Computed values

- GaIn$_{3}$SSe$_{3}$ in #8, at 6 GPa: r2SCAN+D3(BJ) cell length a 15.64 Å, unit cell dimension b 3.783 Å, c-axis length 6.562 Å, ρ 5.896 g/cm3, average distance from each atom to its closest neighbor 2.477 Å, shortest bond length from Ga to its first coordination sphere 2.405 Å
- RhV in #10, +1% biaxial strain in the (001) plane: r2SCAN meta-GGA cell length a 4.529 Å, unit cell dimension b 2.781 Å, c-axis length 6.489 Å, ρ 9.426 g/cm3, average distance from each atom to its closest neighbor 2.527 Å, shortest bond length from V to its first coordination sphere 2.482 Å
- FIO$_{2}$ in #9: rVV10 cell length a 8.479 Å, unit cell dimension b 5.495 Å, c-axis length 5.810 Å, ρ 4.644 g/cm3, average distance from each atom to its closest neighbor 1.886 Å, β (conventional cell) 110.0 degrees
- NbRhSb in #216: r2SCAN meta-GGA cell length a 6.183 Å, ρ 8.924 g/cm3, average distance from each atom to its closest neighbor 2.677 Å
- Cl$_{5}$Cs$_{2}$Sc in #123: r2SCAN meta-GGA cell length a 7.521 Å, c-axis length 5.045 Å, ρ 2.840 g/cm3, average distance from each atom to its closest neighbor 2.776 Å
- AlCuSnTe$_{4}$ in #82: HSE06 hybrid DFT cell length a 6.082 Å, c-axis length 12.04 Å, ρ 5.368 g/cm3, average distance from each atom to its closest neighbor 2.645 Å
- BrLuMoO$_{4}$ in #2, -0.8% uniaxial strain along [001]: HSE06 hybrid DFT cell length a 5.968 Å, unit cell dimension b 6.578 Å, c-axis length 6.887 Å, ρ 5.692 g/cm3, average distance from each atom to its closest neighbor 1.976 Å, shortest bond length from O to its first coordination sphere 1.735 Å
- ClF$_{3}$H$_{2}$Na$_{2}$ in #6: HSE06 hybrid DFT cell length a 4.924 Å, unit cell dimension b 3.647 Å, c-axis length 6.690 Å, ρ 1.941 g/cm3, average distance from each atom to its closest neighbor 1.462 Å, β (conventional cell) 90.25 degrees
- ClLaTe in #59: r2SCAN+D3(BJ) cell length a 4.490 Å, unit cell dimension b 6.282 Å, c-axis length 7.940 Å, ρ 4.477 g/cm3, average distance from each atom to its closest neighbor 2.941 Å, average distance between Te and its 4 nearest neighbours 3.211 Å
- ScInN2 in R-3m, at 8 GPa: DFT (PBEsol) cell length a 3.208 Å, c-axis length 15.33 Å, ρ 6.849 g/cm3, average distance from each atom to its closest neighbor 2.232 Å, shortest bond length from N to its first coordination sphere 2.213 Å, longest center-to-vertex distance in the N coordination polyhedron 2.288 Å
- La$_{3}$OSc in #221: r2SCAN meta-GGA cell length a 5.129 Å, ρ 5.880 g/cm3, average distance from each atom to its closest neighbor 2.777 Å, average distance between O and its 6 nearest neighbours 2.564 Å
- NiTi$_{2}$ in #139, +1.2% biaxial strain in the (001) plane: r2SCAN meta-GGA cell length a 3.028 Å, c-axis length 9.544 Å, ρ 5.862 g/cm3, average distance from each atom to its closest neighbor 2.615 Å, shortest bond length from Ti to its first coordination sphere 2.615 Å, longest center-to-vertex distance in the Ti coordination polyhedron 3.271 Å
- NiPdSn$_{4}$ in #123, at 6 GPa: r2SCAN meta-GGA cell length a 4.391 Å, c-axis length 6.294 Å, ρ 8.757 g/cm3, average distance from each atom to its closest neighbor 2.679 Å, shortest bond length from Ni to its first coordination sphere 2.668 Å, longest center-to-vertex distance in the Ni coordination polyhedron 2.668 Å
- t-LaNbO$_{4}$: r2SCAN meta-GGA cell length a 5.406 Å, c-axis length 11.62 Å, ρ 5.782 g/cm3, average distance from each atom to its closest neighbor 1.974 Å, shortest bond length from Nb to its first coordination sphere 1.867 Å, longest center-to-vertex distance in the Nb coordination polyhedron 1.867 Å [expt.: LaNbO4 (monoclinic, C2/c): density = 5.906 g/cm³ (powder, X-ray density, XRD unit cell)]
- TaGe2 in Fddd: r2SCAN meta-GGA cell length a 4.968 Å, unit cell dimension b 8.812 Å, c-axis length 8.874 Å, ρ 11.15 g/cm3, average distance from each atom to its closest neighbor 2.612 Å, shortest bond length from Ge to its first coordination sphere 2.585 Å [expt.: TaGe2 (CrSi2 type, P6222): density = 11.392 g/cm³ (X-ray density)]
- Ba$_{2}$FN$_{2}$ in #15, +2% biaxial strain in the (001) plane: r2SCAN meta-GGA cell length a 14.19 Å, unit cell dimension b 4.264 Å, c-axis length 6.964 Å, ρ 5.244 g/cm3, average distance from each atom to its closest neighbor 2.096 Å, shortest bond length from N to its first coordination sphere 1.285 Å
- BaPb$_{3}$S$_{6}$Sr$_{2}$ in #12: HSE06 hybrid DFT cell length a 7.448 Å, unit cell dimension b 12.89 Å, c-axis length 7.435 Å, ρ 5.559 g/cm3, average distance from each atom to its closest neighbor 2.972 Å, β (conventional cell) 109.5 degrees
- Ag$_{2}$BaSe$_{4}$Si in #121: HSE06 hybrid DFT cell length a 7.098 Å, c-axis length 8.419 Å, ρ 5.457 g/cm3, average distance from each atom to its closest neighbor 2.525 Å, shortest bond length from Ba to its first coordination sphere 3.399 Å, longest center-to-vertex distance in the Ba coordination polyhedron 3.470 Å [expt.: a = 7.066, c = 8.233 Å (tetragonal), density = 5.631 g/cm³ (tetragonal, calculated from X-ray cell)]
- Ti4Al3 in P6/mmm: r2SCAN meta-GGA cell length a 5.148 Å, c-axis length 4.932 Å, ρ 3.997 g/cm3, average distance from each atom to its closest neighbor 2.574 Å, shortest bond length from Al to its first coordination sphere 2.574 Å, longest center-to-vertex distance in the Al coordination polyhedron 2.898 Å
- Au$_{5}$Ca in #216: r2SCAN meta-GGA cell length a 7.795 Å, ρ 14.38 g/cm3, average distance from each atom to its closest neighbor 2.910 Å, average distance between Au and its 6 nearest neighbours 2.851 Å [expt.: a = 7.747 Å (C15b)]
- MoPt$_{3}$ in #123: DFT (PBEsol) cell length a 2.742 Å, c-axis length 7.950 Å, ρ 18.92 g/cm3, average distance from each atom to its closest neighbor 2.727 Å [expt.: a = 3.897, c = 3.936 Å]
- AlInSTe in #6, -1% biaxial strain in the (001) plane: DFT (PBEsol) cell length a 4.642 Å, unit cell dimension b 3.999 Å, c-axis length 10.83 Å, ρ 4.980 g/cm3, average distance from each atom to its closest neighbor 2.547 Å, shortest bond length from Al to its first coordination sphere 2.306 Å
- hexagonal GaS: r2SCAN+D3(BJ) cell length a 3.580 Å, c-axis length 15.51 Å, ρ 3.930 g/cm3, average distance from each atom to its closest neighbor 2.326 Å [expt.: a = 3.585, c = 15.5 Å (hP8), density = 3.75 g/cm³ (hexagonal)]
- Mg4HgS2Se3 in R3m: HSE06 hybrid DFT cell length a 4.163 Å, c-axis length 50.90 Å, ρ 3.905 g/cm3, average distance from each atom to its closest neighbor 2.516 Å, shortest bond length from Se to its first coordination sphere 2.553 Å, longest center-to-vertex distance in the Se coordination polyhedron 2.648 Å